Calculated properties

W6PtAl intermetallic [Pm-3]
functional: optPBE-vdW
average DOS within approximately ±0.2 eV of the Fermi level: 0.450 states/eV per atom

C2HgN2Te2 [P21/c]
functional: GW (G0W0@HSE06)
computed minimum vertical band gap: 3.701 eV